Simulation summary

At the time-dependent r2SCAN level, hexagonal AlBeAc3S7 in P63, hexagonal shows a TDDFT principal electron energy-loss peak position of 24.3 eV.

According to r²SCAN, hexagonal ThBaF6 in P-6m2, hexagonal (remark: without LO-TO splitting) has a highest phonon wavenumber at q = 0 (without LO–TO splitting) of 497 cm^-1.

At the GGA-PBEsol level, MgCu2-type Al2Lu shows an electrical resistivity due to phonon scattering at 300 K along the least resistive direction of 24.39 μΩ·cm, a ρ_max/ρ_min over crystal directions of 1.00, a Ziman resistivity ρe-ph at T = 77 K of 3.40 μΩ·cm, a temperature coefficient of the phonon-limited resistivity at 300 K of 0.38 % per K, an electron mean free time in the Drude model at 300 K of 11.5 fs and a plasma frequency (PBEsol) of 4.18 eV.

At the r²SCAN level, hexagonal CuLu3SiS7 in P63, hexagonal (remark: without LO-TO splitting) shows a highest phonon wavenumber at q = 0 (without LO–TO splitting) of 545 cm^-1.